Computed values

We ran rVV10 on a sheet of In₂Zn₂S₅ [R3m] (1 monolayer) (remark: doubtful) and found that its work function φ is 4.16 eV.